DFT results

Co₉MoV₂ (No. 164) was studied in HSE06, where its D(E) averaged from about 0.4 eV below to about 0.4 eV above E_F equals 0.479 states/eV per atom, its Voigt–Reuss–Hill shear modulus equals 178.3 GPa, its Hill-averaged Young's modulus equals 444.5 GPa, its highest Γ-point phonon frequency of the simulation cell equals 329.3 1/cm, its Poisson's ratio from the Hill-averaged bulk and shear moduli equals 0.247 and its polycrystalline P-wave velocity equals 7.455 km/s.

WCr₃Sb₈ (No. 89) ((110)-plane biaxial strain: -3.6%) was studied in HSE06, where its D(E) averaged from about 0.4 eV below to about 0.4 eV above E_F equals 0.401 states/eV per atom, its spin polarization near E_F equals 22.59 %, its maximum site-projected spin moment equals 4.035 μ_B, its strain energy equals 29.20 meV atom⁻¹ and its mean in-plane stress σ_∥ (positive = tensile) equals -6.245 GPa.